Computed values

clean TiN(100), surface Ti atom (bonded to 5 N, and to Cl of the adsorbate; level with the adsorbate-free surface's top heavy atom; one of 4 alike) beside intact adsorbed SnCl4, coverage 0.86 per nm² by PBEsol ΔSCF on r2SCAN+rVV10 geometries (remark: its lab check passed, but had no case like this) → core-level Ti 2p3/2 binding-energy shift (relative to the substrate's own line) 0.23 eV
hydroxylated (001) surface of anatase TiO2 with 4.7 terminal OH groups per nm², surface Ti atom (bonded to 5 O, and to O of the adsorbate; 1.6 Å below the adsorbate-free surface's top heavy atom; one of 2 alike) beside reacted MeSO3H (split into CH3O3S (on Ti) and H (on O)), coverage 0.78 per nm² by PBEsol ΔSCF on r2SCAN+rVV10 geometries (remark: its lab check passed, but had no case like this; the real surface's full reconstruction is left out; other products may be lower; less sure for a transition metal in a compound) → core-level Ti 2p3/2 binding-energy shift (relative to the substrate's own line) 0.10 eV
clean C54-TiSi2(001), surface Ti atom (bonded to 8 Si, and to F of the adsorbate; level with the adsorbate-free surface's top heavy atom) beside intact adsorbed CH3F, coverage 0.64 per nm² by r2SCAN ΔSCF on r2SCAN+rVV10 geometries (remark: its lab check passed, but had no case like this; the thin slab distorts; the surface is metastable, as it has a lower form) → core-level Ti 2p3/2 binding-energy shift (relative to the substrate's own line) 0.63 eV, initial-state part of the Ti 2p3/2 shift (relative to the substrate's own line) 1.01 eV, final-state (screening) part of the Ti 2p3/2 shift (relative to the substrate's own line) -0.38 eV
Co(0001) (clean surface), Ti atom (bonded to 4 Cl, and to Co of the surface) of intact adsorbed TiCl4, coverage 1.19 per nm² by r2SCAN ΔSCF on r2SCAN+rVV10 geometries (remark: not checked against measurements; about the mean of a spin-split line; less sure for a transition metal in a compound) → core-level Ti 2p3/2 binding-energy shift (relative to Ti bonded to 4 Cl in gaseous TiCl4, after adding the adsorbate-free surface's work function) -5.89 eV, initial-state part of the Ti 2p3/2 shift (relative to Ti bonded to 4 Cl in gaseous TiCl4, after adding the adsorbate-free surface's work function) -1.48 eV, final-state (screening) part of the Ti 2p3/2 shift (relative to Ti bonded to 4 Cl in gaseous TiCl4, after adding the adsorbate-free surface's work function) -4.41 eV